Calculated properties

[transition-state theory on r²SCAN+rVV10] amorphous SiO2 with 4.1 OH per nm², dicarbonyl(cyclopentadienyl)(ethyl)ruthenium adsorbed on a full inhibitor layer of bis(dimethylamino)dimethylsilane (bound by SiMe2(NMe2)2 + H* → SiC4H12N* + C2H7N; 2.1 per nm²), less one molecule per cell,, 1.45 nm² cell (remark: not checked against measurements; one patch of a glass that a learned potential made; the reference layer relaxed to a lower form; the slab has a lower form; with estimated vibrations): Arrhenius activation energy of molecular desorption at 250 °C = 0.66 eV, log10(A_des / s⁻¹) for molecular desorption at 250 °C = 17.9, decadic logarithm of the molecular desorption rate constant in s⁻¹ at 150 °C = 10.0, decadic logarithm of the molecular desorption rate constant in s⁻¹ at 250 °C = 11.6, decadic logarithm of the molecular desorption rate constant in s⁻¹ at 350 °C = 12.6